Relaxed structures from a DFT study of these cases:
- an O vacancy with added H near the interface of Al2O3 on GaN(0001)
- an O vacancy near the interface of Al2O3 on GaN(0001)

They can include metastable forms and reference structures, such as a clean host or a free molecule. Learned potentials proposed many of the starting structures, and made any amorphous part.

A periodic cell (Al52Ga75H5N75O78, charge +3), relaxed in r2SCAN:
285
Lattice="11.4785 0 0 -0.4415 11.47 0 -0.3313 -0.3754 23.6772" pbc="T T T"
N 3.418 0.875 0.005
N 7.851 5.484 0.044
N 0.81 10.077 0.026
N 8.74 2.439 0.108
N 2.53 3.994 0.104
N 10.951 4.779 0.12
N 6.545 0.161 0.241
N 0.339 1.68 0.197
N 4.745 6.253 0.185
N 6.957 8.536 0.165
N 3.914 9.357 0.248
N 1.687 7.051 0.276
N 10.038 7.835 0.289
N 9.178 10.863 0.285
Ga 5.166 1.476 0.691
Ga 2.151 2.19 0.733
Ga 7.356 3.721 0.686
Ga 10.474 3.003 0.772
Ga 4.311 4.457 0.775
Ga 1.218 5.235 0.816
Ga 9.577 5.997 0.806
Ga 6.549 6.738 0.797
Ga 0.341 8.348 0.839
Ga 2.544 10.617 0.785
Ga 10.982 11.33 0.806
Ga 8.313 0.713 0.851
Ga 3.476 7.557 0.855
Ga 8.681 9.069 0.902
Ga 5.682 9.822 0.862
N 5.18 1.445 2.672
N 2.107 2.203 2.692
N 10.496 2.973 2.722
N 7.388 3.728 2.677
N 4.302 4.489 2.729
N 6.521 6.785 2.747
N 2.534 10.624 2.734
N 10.953 11.375 2.745
N 8.287 0.689 2.776
N 1.22 5.263 2.755
N 9.604 6.017 2.753
N 3.431 7.56 2.782
N 0.346 8.333 2.772
N 8.715 9.089 2.818
N 5.646 9.856 2.787
Ga 5.634 3.217 3.344
Ga 6.505 0.189 3.372
Ga 3.427 0.94 3.357
Ga 0.345 1.7 3.364
Ga 8.722 2.485 3.365
Ga 2.54 3.98 3.373
Ga 10.933 4.75 3.388
Ga 7.834 5.498 3.364
Ga 4.755 6.271 3.377
Ga 1.661 7.044 3.402
Ga 10.053 7.804 3.394
Ga 6.951 8.567 3.419
Ga 3.863 9.357 3.387
Ga 0.786 10.111 3.414
Ga 9.177 10.883 3.397
N 6.502 0.192 5.322
N 3.412 0.946 5.319
N 0.336 1.702 5.327
N 8.726 2.481 5.325
N 5.628 3.235 5.307
N 2.527 3.993 5.336
N 10.929 4.758 5.346
N 7.834 5.526 5.318
N 4.742 6.296 5.332
N 10.05 7.817 5.346
N 3.85 9.363 5.339
N 9.172 10.889 5.346
N 1.647 7.05 5.352
N 6.951 8.595 5.36
N 0.77 10.111 5.359
Ga 8.275 0.692 5.942
Ga 5.174 1.459 5.947
Ga 7.394 3.748 5.944
Ga 4.299 4.507 5.936
Ga 6.514 6.803 5.949
Ga 11.376 -0.075 5.983
Ga 2.091 2.213 5.974
Ga 10.494 2.973 5.969
Ga 1.209 5.271 5.986
Ga 9.597 6.033 5.956
Ga 3.411 7.575 5.953
Ga 0.33 8.327 5.99
Ga 8.731 9.101 5.965
Ga 5.618 9.879 5.953
Ga 2.529 10.638 5.974
N -0.097 -0.078 7.947
N 8.27 0.689 7.899
N 5.158 1.473 7.906
N 10.499 2.971 7.942
N 7.394 3.76 7.905
N 4.29 4.527 7.897
N 9.586 6.041 7.913
N 6.512 6.831 7.902
N 3.394 7.589 7.914
N 8.737 9.11 7.924
N 5.603 9.9 7.91
N 2.51 10.647 7.936
N 2.083 2.221 7.955
N 1.195 5.279 7.972
N 0.328 8.326 7.955
Ga 6.498 0.22 8.525
Ga 8.714 2.466 8.511
Ga 5.622 3.256 8.493
Ga 2.54 4.007 8.543
Ga 7.823 5.552 8.532
Ga 4.738 6.324 8.476
Ga 6.949 8.636 8.493
Ga 3.838 9.375 8.527
Ga 9.164 10.905 8.544
Ga 3.41 0.946 8.562
Ga 0.328 1.687 8.595
Ga 10.883 4.772 8.56
Ga 1.652 7.068 8.586
Ga 10.038 7.81 8.563
Ga 0.763 10.101 8.596
N 4.736 6.354 10.418
N 6.937 8.696 10.442
N 6.471 0.277 10.488
N 8.709 2.469 10.459
N 5.625 3.285 10.452
N 2.561 4.014 10.546
N 10.839 4.775 10.548
N 7.786 5.575 10.509
N 10.027 7.794 10.525
N 3.819 9.392 10.486
N 9.171 10.928 10.497
N 3.398 0.948 10.558
N 0.328 1.665 10.622
N 1.667 7.044 10.611
N 0.763 10.054 10.578
Ga 7.406 3.761 11.013
Ga 4.355 4.589 11.026
Ga 6.472 6.9 11.022
Ga 8.726 9.151 11.03
Ga 5.59 9.966 11.025
Ga 5.153 1.541 11.101
Ga 2.1 2.231 11.124
Ga 10.439 2.954 11.075
Ga 1.163 5.241 11.056
Ga 3.457 7.615 11.099
Ga -0.126 -0.167 11.241
Ga 8.255 0.698 11.172
Ga 9.509 6.063 11.238
Ga 0.292 8.27 11.229
Ga 2.504 10.624 11.172
H 8.237 0.661 12.712
O 6.472 7.397 12.828
O 7.429 3.495 12.882
O 4.801 4.837 12.898
O 0.903 5.002 12.919
O 8.917 9.049 12.88
O 5.255 10.1 12.861
O 4.863 2.051 12.961
O 10.43 2.938 13.026
O 3.899 7.57 12.951
O 1.989 2.422 13.082
O 8.984 6.19 13.12
O 0.116 7.895 13.12
O -0.407 10.773 13.074
O 2.489 10.83 13.086
Al 8.039 7.71 13.584
Al 0.59 3.393 13.655
Al 5.754 3.495 13.699
Al 5.283 8.528 13.703
Al 8.846 3.019 13.911
Al 3.994 6.071 13.873
Al 0.794 6.457 13.949
Al 10.423 9.221 14.009
Al 4.071 10.899 14.025
Al 3.441 2.171 14.068
Al 1.022 11.068 14.188
O 2.399 6.206 14.686
O 8.728 1.416 14.784
Al 9.309 5.973 14.892
O 6.764 8.448 14.94
O 5.692 0.425 14.968
O 4.234 3.51 14.976
O 4.302 9.406 15.045
O 3.32 0.717 15.114
O 0.545 0.827 15.125
O 9.297 7.838 15.051
O 0.564 9.595 15.123
O 6.813 3.111 15.172
O 9.335 4.133 15.237
O -0.347 5.938 15.16
O 9.327 10.306 15.243
Al 10.235 0.502 15.283
Al 7.07 1.352 15.435
O 0.65 3.408 15.404
O 4.78 6.488 15.431
O 7.527 5.83 15.616
Al 8.072 9.282 15.949
Al 10.919 4.523 16.244
Al 6.415 7.104 16.207
Al 3.067 6.606 16.304
Al 7.461 4.224 16.418
Al 4.624 0.92 16.486
Al 0.6 1.985 16.634
Al 5.149 9.67 16.559
Al 4.358 3.972 16.705
O 6.845 10.413 16.732
O 10.391 1.334 16.805
Al 0.85 9.034 16.752
O 2.048 7.805 16.989
O 6.385 1.416 17.084
O 9.789 5.762 17.224
O 7.893 7.977 17.184
O 3.936 2.357 17.301
O 5.29 8.055 17.34
O 5.937 4.538 17.409
O 3.199 5.17 17.363
Al 9.54 7.472 17.446
O 10.71 8.798 17.448
O 4.134 10.842 17.465
O -0.213 3.483 17.648
H 2.513 10.38 17.642
O 8.514 3.65 17.766
Al 7.188 0.217 18.025
Al 9.65 2.328 18.026
O 1.594 10.199 17.969
O 1.534 1.476 18.091
O 8.581 1.005 18.617
Al 9.068 5.064 18.797
Al 3.303 2.314 18.965
Al 5.02 7.713 19.063
Al 1.536 0.051 19.17
O 9.768 7.352 19.249
Al 10.316 9.259 19.216
O 2.101 3.634 19.325
Al 5.856 4.66 19.29
Al 2.921 5.23 19.344
O 5.937 10.814 19.336
O -0.584 10.978 19.267
O 4.595 6.039 19.369
O 3.663 8.86 19.377
O 8.707 10.061 19.358
O 3.398 0.575 19.543
Al 0.283 3.409 19.464
O 1.61 6.475 19.485
Al 4.148 10.683 19.493
O 10.55 2.097 19.57
Al 9.87 0.401 19.694
O 4.763 3.288 19.672
O 10.645 4.895 19.659
O 7.543 5.148 19.703
Al 2.044 8.19 19.76
Al -0.183 6.613 19.917
O 6.451 8.099 19.934
Al 7.141 9.659 19.91
O 0.329 8.577 19.972
O 1.632 -0.329 21.093
O 6.733 2.098 21.308
O 0.551 3.564 21.346
O 3.061 5.086 21.293
O 9.291 0.574 21.4
O 3.971 10.603 21.368
O 3.398 2.246 21.544
O 5.796 4.785 21.478
O 2.093 8.523 21.542
Al 5.232 2.922 21.583
O 8.957 3.838 21.593
O 10.861 6.349 21.64
O 10.094 9.232 21.642
Al 7.601 5.103 21.709
O 8.024 6.891 21.715
O 4.818 7.627 21.741
O 7.29 9.697 21.662
Al 3.151 0.442 21.753
Al 0.549 9.56 21.769
Al 8.342 2.106 21.905
Al 2.243 3.614 21.909
Al 10.617 4.507 21.91
Al 6.631 8.032 21.92
Al 4.456 5.88 22.015
Al 9.628 7.514 22.145
Al 3.684 8.984 22.102
Al 8.806 10.435 22.157
H 6.248 -0.249 22.898
H -0.007 1.297 22.853
H 1.355 6.705 22.934
N 5.258 2.859 23.64

A periodic cell (Al52Ga75H5N75O78, charge +3), relaxed in r2SCAN:
285
Lattice="11.4785 0 0 -0.4415 11.47 0 -0.3313 -0.3754 23.6772" pbc="T T T"
N 0.803 10.077 0.045
N 8.736 2.439 0.13
N 2.533 3.992 0.099
N 10.949 4.77 0.129
N 7.845 5.478 0.05
N 6.534 0.161 0.235
N 0.334 1.675 0.202
N 4.737 6.26 0.168
N 6.941 8.532 0.154
N 3.897 9.343 0.166
N 1.675 7.05 0.264
N 10.028 7.826 0.314
N 9.158 10.87 0.321
Ga 5.156 1.472 0.682
Ga 2.151 2.183 0.72
Ga 7.35 3.718 0.689
Ga 10.473 2.998 0.78
Ga 4.309 4.461 0.768
Ga 1.216 5.232 0.809
Ga 9.573 5.988 0.809
Ga 6.543 6.734 0.786
Ga 3.465 7.564 0.827
Ga 0.333 8.347 0.843
Ga 5.654 9.818 0.822
Ga 2.547 10.611 0.756
Ga 10.973 11.327 0.814
Ga 8.294 0.716 0.865
Ga 8.667 9.067 0.905
N 5.176 1.444 2.668
N 2.106 2.2 2.686
N 10.494 2.969 2.731
N 7.383 3.726 2.682
N 4.301 4.49 2.724
N 6.516 6.784 2.74
N 2.536 10.619 2.716
N 8.276 0.688 2.79
N 1.22 5.26 2.752
N 9.6 6.01 2.76
N 3.427 7.561 2.762
N 0.343 8.329 2.777
N 8.706 9.085 2.822
N 5.634 9.852 2.76
N 10.95 11.372 2.754
Ga 3.424 0.934 3.344
Ga 5.63 3.215 3.339
Ga 6.494 0.182 3.363
Ga 0.346 1.697 3.361
Ga 8.717 2.484 3.366
Ga 2.54 3.976 3.364
Ga 10.933 4.747 3.385
Ga 7.828 5.497 3.36
Ga 4.749 6.272 3.365
Ga 1.661 7.042 3.393
Ga 10.047 7.8 3.389
Ga 6.939 8.567 3.406
Ga 3.859 9.354 3.376
Ga 0.79 10.108 3.404
Ga 9.171 10.881 3.394
N 6.498 0.185 5.318
N 3.412 0.941 5.312
N 0.34 1.7 5.324
N 8.724 2.48 5.327
N 5.628 3.232 5.306
N 2.53 3.99 5.332
N 10.93 4.755 5.346
N 7.83 5.524 5.317
N 4.741 6.294 5.326
N 1.65 7.047 5.347
N 10.048 7.815 5.347
N 3.85 9.359 5.334
N 9.171 10.886 5.347
N 6.946 8.593 5.354
N 0.774 10.108 5.353
Ga 8.271 0.689 5.932
Ga 5.173 1.455 5.939
Ga 7.392 3.747 5.942
Ga 4.302 4.506 5.931
Ga 9.594 6.03 5.947
Ga 6.512 6.802 5.942
Ga 3.413 7.572 5.949
Ga 11.379 -0.079 5.971
Ga 2.095 2.209 5.966
Ga 10.495 2.968 5.959
Ga 1.212 5.268 5.976
Ga 0.332 8.324 5.977
Ga 8.726 9.097 5.959
Ga 5.616 9.875 5.951
Ga 2.532 10.636 5.967
N -0.09 -0.081 7.938
N 8.269 0.688 7.89
N 5.163 1.47 7.903
N 10.503 2.961 7.932
N 7.396 3.761 7.908
N 4.299 4.527 7.899
N 9.585 6.035 7.908
N 6.515 6.83 7.9
N 3.4 7.585 7.915
N 0.333 8.323 7.946
N 8.734 9.106 7.926
N 5.605 9.895 7.913
N 2.515 10.647 7.934
N 2.092 2.218 7.952
N 1.202 5.275 7.965
Ga 6.501 0.216 8.519
Ga 8.717 2.463 8.502
Ga 5.626 3.249 8.493
Ga 2.549 4.004 8.533
Ga 10.887 4.762 8.534
Ga 7.821 5.554 8.533
Ga 4.747 6.324 8.479
Ga 10.044 7.803 8.544
Ga 6.946 8.629 8.498
Ga 3.838 9.374 8.525
Ga 9.169 10.908 8.522
Ga 3.419 0.944 8.562
Ga 0.336 1.684 8.584
Ga 1.654 7.065 8.575
Ga 0.767 10.099 8.585
N 4.753 6.356 10.429
N 6.479 0.271 10.482
N 8.715 2.466 10.45
N 5.635 3.275 10.458
N 2.577 4.012 10.538
N 10.848 4.756 10.513
N 7.784 5.581 10.522
N 10.036 7.782 10.509
N 6.937 8.689 10.461
N 3.815 9.391 10.488
N 9.183 10.936 10.476
N 3.415 0.949 10.565
N 0.345 1.662 10.617
N 1.668 7.04 10.606
N 0.769 10.052 10.57
Ga 7.416 3.758 11.012
Ga 4.37 4.585 11.02
Ga 1.167 5.231 11.027
Ga 8.742 9.159 10.983
Ga 5.586 9.969 11.029
Ga 5.171 1.532 11.114
Ga 2.114 2.231 11.123
Ga 10.447 2.944 11.064
Ga 6.475 6.906 11.069
Ga 3.457 7.611 11.09
Ga -0.117 -0.166 11.225
Ga 8.263 0.695 11.161
Ga 9.535 6.035 11.202
Ga 0.295 8.271 11.217
Ga 2.504 10.63 11.175
H 8.243 0.647 12.699
O 8.966 9.067 12.831
O 7.454 3.492 12.879
O 4.853 4.824 12.891
O 0.856 4.985 12.872
O 6.519 7.449 12.925
O 3.93 7.544 12.934
O 5.209 10.121 12.854
O 4.929 2.006 13.016
O 10.441 2.906 13.009
O 2.028 2.446 13.083
O 9.056 6.143 13.1
O 0.126 7.919 13.124
O -0.397 10.763 13.062
O 2.453 10.881 13.095
Al 8.176 7.661 13.455
Al 0.593 3.383 13.637
Al 5.803 3.488 13.711
Al 5.232 8.563 13.726
Al 8.861 2.99 13.9
Al 4.026 6.05 13.86
Al 0.771 6.436 13.9
Al 10.445 9.247 13.993
Al 4.025 10.921 14.034
Al 3.475 2.213 14.077
Al 0.993 11.051 14.187
O 2.391 6.12 14.595
O 8.745 1.382 14.758
O 4.255 3.555 14.981
Al 9.28 5.953 14.95
O 9.176 7.838 14.999
O 4.174 9.408 15.021
O 5.837 0.15 15.086
O 0.553 0.83 15.12
O 3.479 0.772 15.118
O -0.35 5.935 15.122
O 6.55 8.665 15.126
O 6.827 3.056 15.175
O 9.32 4.109 15.218
O 0.588 9.62 15.19
O 9.382 10.285 15.218
Al 10.242 0.499 15.302
O 0.648 3.403 15.382
Al 7.118 1.296 15.473
O 4.735 6.518 15.456
O 7.458 5.821 15.578
Al 8.114 9.281 15.945
Al 10.919 4.512 16.219
Al 2.972 6.478 16.226
Al 6.381 7.13 16.194
Al 5.393 9.971 16.217
Al 7.46 4.212 16.428
Al 4.632 0.922 16.582
Al 0.596 1.984 16.64
Al 4.36 3.96 16.725
O 10.364 1.36 16.805
Al 0.938 9.054 16.828
O 7.07 10.538 16.783
O 2.139 7.794 16.895
O 6.401 1.459 17.099
O 9.746 5.767 17.077
O 7.841 7.956 17.165
H 4.283 8.175 17.166
O 3.937 2.367 17.341
O 3.158 5.13 17.343
O 5.932 4.526 17.412
O 5.233 8.12 17.414
O 10.689 8.735 17.441
O 4.317 10.835 17.441
Al 9.489 7.439 17.477
O -0.179 3.486 17.631
O 8.536 3.714 17.784
O 1.553 1.375 18.01
Al 7.199 0.277 18.092
Al 9.657 2.38 18.051
O 1.528 9.847 18.359
O 8.582 1.076 18.69
Al 9.087 5.193 18.834
Al 3.356 2.321 19.033
Al 1.597 -0.018 19.134
Al 10.374 9.403 19.111
O 9.629 7.059 19.201
O -0.583 11.072 19.245
O 2.119 3.634 19.316
Al 5.866 4.632 19.294
Al 2.856 5.296 19.333
O 4.587 5.995 19.346
Al 5.013 7.686 19.284
O 1.583 6.582 19.406
O 3.7 8.84 19.41
O 8.744 10.056 19.366
Al 4.154 10.65 19.368
O 5.969 10.833 19.376
O 3.415 0.562 19.508
Al 0.304 3.424 19.47
O 10.576 2.132 19.58
O 10.688 4.872 19.646
Al 1.906 8.417 19.557
Al 9.887 0.467 19.735
O 4.827 3.237 19.698
O 7.53 5.126 19.734
Al -0.206 6.617 19.929
O 6.542 8.087 19.921
Al 7.169 9.677 19.915
O 0.102 8.48 20.028
O 1.601 -0.313 21.097
O 6.745 2.08 21.344
O 3.026 5.109 21.274
O 3.968 10.611 21.325
O 9.309 0.586 21.434
O 0.559 3.562 21.358
O 2.02 8.601 21.418
O 3.39 2.243 21.51
O 5.781 4.777 21.498
Al 5.246 2.907 21.591
O 8.959 3.832 21.609
O 4.812 7.616 21.634
Al 3.15 0.423 21.718
Al 7.596 5.097 21.706
O 10.829 6.325 21.652
O 8.025 6.886 21.738
O 7.286 9.709 21.67
O 10.064 9.252 21.755
Al 0.498 9.576 21.784
Al 8.35 2.111 21.93
Al 2.245 3.614 21.902
Al 10.617 4.496 21.914
Al 6.647 8.037 21.917
Al 4.439 5.871 21.999
Al 3.63 8.985 21.991
Al 9.627 7.517 22.17
Al 8.791 10.448 22.193
H 6.24 -0.237 22.89
H -0.014 1.288 22.857
H 1.329 6.702 22.921
N 5.251 2.856 23.643
N 3.086 0.499 23.664

A periodic cell (Al52Ga75H5N75O78, charge +3), relaxed in r2SCAN:
285
Lattice="11.4785 0 0 -0.4415 11.47 0 -0.3313 -0.3754 23.6772" pbc="T T T"
N 7.835 5.48 0.046
N 0.791 10.079 0.05
N 8.727 2.442 0.126
N 2.523 3.996 0.102
N 10.942 4.774 0.128
N 6.527 0.161 0.239
N 0.325 1.678 0.202
N 4.727 6.25 0.174
N 6.94 8.534 0.165
N 3.888 9.352 0.187
N 1.67 7.054 0.268
N 10.021 7.827 0.314
N 9.147 10.872 0.319
Ga 5.148 1.472 0.681
Ga 2.142 2.187 0.72
Ga 7.341 3.721 0.685
Ga 10.465 3.001 0.776
Ga 4.302 4.458 0.77
Ga 1.209 5.236 0.81
Ga 9.563 5.99 0.807
Ga 6.532 6.737 0.785
Ga 3.464 7.565 0.829
Ga 0.325 8.347 0.843
Ga 5.65 9.817 0.829
Ga 2.537 10.614 0.761
Ga 10.961 11.329 0.813
Ga 8.287 0.718 0.864
Ga 8.66 9.068 0.907
N 5.172 1.443 2.671
N 2.102 2.201 2.687
N 10.49 2.97 2.729
N 7.379 3.726 2.681
N 4.297 4.488 2.729
N 6.512 6.783 2.744
N 2.531 10.62 2.723
N 8.273 0.689 2.79
N 1.217 5.261 2.754
N 9.597 6.011 2.76
N 3.425 7.561 2.767
N 0.34 8.328 2.779
N 8.705 9.086 2.827
N 5.632 9.852 2.769
N 10.945 11.372 2.754
Ga 3.421 0.935 3.346
Ga 5.627 3.214 3.339
Ga 6.491 0.182 3.364
Ga 0.343 1.698 3.358
Ga 8.714 2.485 3.363
Ga 2.537 3.977 3.364
Ga 10.93 4.748 3.383
Ga 7.825 5.497 3.358
Ga 4.747 6.271 3.366
Ga 1.66 7.043 3.392
Ga 10.045 7.8 3.389
Ga 6.937 8.566 3.408
Ga 3.857 9.354 3.377
Ga 0.786 10.109 3.404
Ga 9.167 10.881 3.394
N 6.499 0.184 5.321
N 3.413 0.94 5.316
N 0.341 1.699 5.322
N 8.726 2.478 5.326
N 5.629 3.23 5.309
N 2.532 3.99 5.334
N 10.933 4.754 5.345
N 7.832 5.523 5.318
N 4.743 6.293 5.331
N 1.654 7.046 5.349
N 10.051 7.813 5.348
N 3.852 9.358 5.338
N 9.172 10.885 5.35
N 6.949 8.592 5.358
N 0.776 10.107 5.354
Ga 8.272 0.688 5.932
Ga 5.176 1.453 5.94
Ga 7.394 3.744 5.939
Ga 4.304 4.505 5.931
Ga 9.597 6.027 5.945
Ga 6.515 6.801 5.942
Ga 11.381 -0.08 5.967
Ga 2.096 2.209 5.964
Ga 10.496 2.966 5.955
Ga 1.215 5.267 5.974
Ga 3.416 7.571 5.951
Ga 0.336 8.322 5.975
Ga 8.729 9.096 5.958
Ga 5.618 9.874 5.951
Ga 2.534 10.633 5.968
N -0.082 -0.082 7.933
N 8.271 0.685 7.893
N 5.169 1.464 7.906
N 2.096 2.218 7.949
N 10.507 2.957 7.928
N 7.402 3.756 7.905
N 4.305 4.524 7.902
N 9.595 6.029 7.907
N 6.524 6.828 7.905
N 3.408 7.583 7.922
N 0.343 8.319 7.946
N 8.744 9.103 7.929
N 5.612 9.893 7.917
N 2.522 10.641 7.937
N 1.21 5.275 7.965
Ga 6.506 0.211 8.526
Ga 8.723 2.46 8.502
Ga 5.634 3.245 8.488
Ga 2.554 4.003 8.532
Ga 10.899 4.755 8.53
Ga 7.832 5.545 8.526
Ga 4.756 6.321 8.479
Ga 10.056 7.797 8.54
Ga 6.954 8.63 8.496
Ga 3.848 9.371 8.529
Ga 9.178 10.91 8.516
Ga 3.42 0.943 8.555
Ga 0.341 1.682 8.579
Ga 1.663 7.062 8.579
Ga 0.771 10.095 8.582
N 4.772 6.353 10.434
N 6.482 0.264 10.501
N 8.723 2.46 10.451
N 5.644 3.268 10.454
N 2.586 4.012 10.541
N 10.87 4.743 10.508
N 7.804 5.566 10.515
N 10.054 7.771 10.508
N 6.953 8.692 10.464
N 3.833 9.389 10.5
N 9.199 10.942 10.468
N 3.413 0.946 10.556
N 0.351 1.662 10.607
N 1.686 7.038 10.618
N 0.774 10.046 10.566
Ga 7.423 3.748 11.016
Ga 4.381 4.579 11.011
Ga 1.18 5.228 11.043
Ga 6.507 6.896 11.047
Ga 8.768 9.164 10.961
Ga 5.598 9.964 11.049
Ga 5.166 1.531 11.104
Ga 2.115 2.231 11.118
Ga 10.454 2.936 11.068
Ga 3.476 7.607 11.094
Ga -0.1 -0.159 11.225
Ga 8.276 0.691 11.165
Ga 9.562 6.013 11.184
Ga 0.31 8.268 11.229
Ga 2.507 10.625 11.162
H 8.264 0.626 12.703
O 9.039 9.091 12.807
O 7.445 3.468 12.882
O 4.861 4.8 12.879
O 0.859 4.994 12.888
O 6.619 7.438 12.905
O 3.992 7.535 12.945
O 5.229 10.081 12.913
O 4.892 1.985 13.011
O 10.435 2.903 13.011
O 2.003 2.436 13.079
O 9.117 6.11 13.085
O 0.171 7.946 13.149
O -0.344 10.822 13.063
O 2.488 10.863 13.07
Al 8.291 7.65 13.393
Al 0.58 3.388 13.651
Al 5.793 3.462 13.715
Al 5.343 8.49 13.688
Al 8.857 2.991 13.914
Al 4.033 6.014 13.851
Al 0.795 6.444 13.931
Al 10.507 9.314 13.985
Al 4.05 10.991 13.991
Al 3.443 2.214 14.083
Al 1.049 11.16 14.209
O 2.423 6.12 14.605
O 8.72 1.381 14.77
O 4.242 3.543 14.975
Al 9.28 5.947 14.962
O 9.163 7.832 14.971
O 5.735 0.269 15.051
O 3.351 0.734 15.093
O 0.517 0.89 15.116
O -0.344 5.96 15.143
O 6.477 8.668 15.139
O 4.074 9.426 15.085
O 6.82 3.065 15.184
O 9.347 4.11 15.216
O 0.601 9.722 15.196
O 9.375 10.294 15.209
Al 10.225 0.514 15.312
O 0.668 3.43 15.395
O 4.781 6.507 15.401
H 3.259 8.992 15.445
Al 7.085 1.294 15.48
O 7.475 5.81 15.615
Al 8.082 9.293 15.908
Al 10.931 4.528 16.228
Al 3.081 6.553 16.228
Al 6.395 7.12 16.229
Al 7.428 4.207 16.453
Al 5.328 9.685 16.505
Al 4.629 0.876 16.55
O 2.217 7.967 16.616
Al 0.58 1.999 16.653
Al 4.337 3.953 16.726
O 10.35 1.36 16.822
Al 0.926 9.113 16.83
O 6.995 10.51 16.774
O 6.383 1.443 17.109
O 9.761 5.773 17.095
O 7.899 7.988 17.136
O 3.921 2.341 17.308
O 3.167 5.177 17.327
O 5.906 4.522 17.42
O 5.299 8.066 17.364
O 10.723 8.746 17.447
Al 9.523 7.457 17.455
O 4.26 10.805 17.456
O -0.192 3.487 17.636
O 8.526 3.722 17.788
O 1.539 1.378 18.026
Al 7.19 0.263 18.088
Al 9.638 2.383 18.059
O 1.536 9.842 18.378
O 8.568 1.07 18.687
Al 9.079 5.209 18.828
Al 3.328 2.317 19.003
Al 5.012 7.704 19.083
Al 10.343 9.372 19.141
Al 1.577 -0.022 19.152
O 9.646 7.114 19.195
O -0.602 11.051 19.249
O 2.108 3.655 19.29
Al 5.841 4.651 19.31
Al 2.856 5.317 19.326
O 1.584 6.623 19.349
O 4.575 6.017 19.354
O 3.703 8.837 19.434
O 8.715 10.05 19.368
Al 4.131 10.646 19.402
O 5.948 10.822 19.366
O 3.397 0.568 19.525
Al 0.292 3.432 19.469
O 10.564 2.133 19.584
O 10.682 4.894 19.638
Al 1.918 8.443 19.604
Al 9.873 0.459 19.732
O 4.797 3.243 19.684
O 7.521 5.143 19.725
Al -0.202 6.636 19.927
O 6.465 8.083 19.936
Al 7.139 9.654 19.915
O 0.111 8.497 20.062
O 1.586 -0.312 21.105
O 6.733 2.091 21.337
O 3.003 5.128 21.27
O 3.955 10.62 21.341
O 9.292 0.587 21.432
O 0.552 3.575 21.351
O 2.02 8.605 21.449
O 3.377 2.254 21.523
O 5.765 4.779 21.484
Al 5.228 2.909 21.583
O 8.95 3.84 21.603
O 10.821 6.334 21.648
Al 3.136 0.433 21.723
Al 7.584 5.104 21.699
O 8.009 6.892 21.734
O 4.803 7.621 21.731
O 7.264 9.704 21.67
O 10.042 9.255 21.752
Al 0.485 9.575 21.792
Al 8.338 2.116 21.924
Al 2.236 3.627 21.906
Al 10.607 4.505 21.914
Al 6.612 8.033 21.913
Al 4.427 5.885 21.997
Al 3.637 8.985 22.009
Al 9.61 7.52 22.169
Al 8.766 10.448 22.19
H 6.231 -0.241 22.894
H -0.021 1.288 22.858
H 1.327 6.707 22.926
N 5.243 2.855 23.644
N 3.074 0.503 23.669
